We ran r2SCAN+U on huntite-type B4Fe3NdO12(11-23) (terminated by 2 O over B, a half layer of Fe, O, a half layer of O, Fe, a half layer of B, O, a half layer of O and O, from the bulk band edges) (remark: 4f levels left out) and found that its ionization energy is 7.1 eV.
We ran HSE06 on Mn replacing La in monoclinic La4N2Se3 in C2/c (at (0.16, 0.42, 0.57), Wyckoff 8f) and found that its transition level above valence band (+2/+1) is 0.24 eV, its transition level below conduction band (+2/+1) is 2.15 eV, its transition level above valence band (+1/0) is 0.55 eV, its transition level below conduction band (+1/0) is 1.84 eV, its transition level above valence band (0/-1) is 0.83 eV and its transition level below conduction band (0/-1) is 1.56 eV.
We ran r2SCAN+rVV10 on tetragonal Ag2CdSnTe4 in I-42m and found that its nearest neighbours (Ag–Te) is 2.76 Å, its nearest neighbours (Sn–Te) is 2.78 Å and its nearest neighbours (Cd–Te) is 2.85 Å.
When Mg replacing W in 2H-S2W in P6_3/mmc is calculated with HSE06 (remark: further charges may be stable), the transition level above valence band (0/-1) is 0.29 eV, the transition level below conduction band (0/-1) is 1.30 eV, the transition level above valence band (-1/-2) is 1.01 eV and the transition level below conduction band (-1/-2) is 0.58 eV.
We ran r2SCAN with HSE06 band edges on Li replacing Hg in orthorhombic HgMg2S3 in Fdd2 (in the growth limit that most favours this defect) and found that its formation energy with Fermi level in mid gap is 0.36 eV.
When Se on As's site in K3Al2As3 in P21/m (site 2e at 0.67 0.25 0.26, in the growth that favours it most) is calculated with r2SCAN+rVV10 with HSE06 band edges, the formation energy with Fermi level at valence band top (charge +1) is -0.57 eV and the formation energy with Fermi level at valence band top (charge -1) is 2.72 eV.
When L12 AlZr3(1 1 0) (terminated by a half layer of ZrAl over 2 Zr) is calculated with r2SCAN, the surface energy is 2.0 J/m2.
We ran HSE06 on the Ga–C complex (Ga_Zr–C_O) in monoclinic O2Zr and found that its binding energy (positive if they attract) (C_O(+3) + Ga_Zr(-1) → C_O–Ga_Zr(+2)) is 2.51 eV, its binding energy (positive if they attract) (C_O(+2) + Ga_Zr(-1) → C_O–Ga_Zr(+1)) is 2.36 eV and its binding energy (positive if they attract) (C_O(-2) + Ga_Zr(-1) → C_O–Ga_Zr(-3)) is 0.27 eV.